## MgLa₂Co₂ in P4/mbm, No. 127, Rh_{Co} center, 1 of 12 replaced
GGA-PBEsol results
remark: doubtful: the cells may be in different spin or electronic states, so their differences needn't come from the stated change
substitution energy E_sub: -1.29 eV

## C40 TaSi₂, Na_{Si} center, x_Na = 16.7%
GGA-PBEsol results
density of states within about 0.4 eV of the Fermi energy: 0.470 states/eV per atom